Calculated properties

Within r2SCAN+rVV10, GdRhZn4 (F-43m, No. 216) is found to have a magnetization M of 0.00 Bohr magnetons per atom.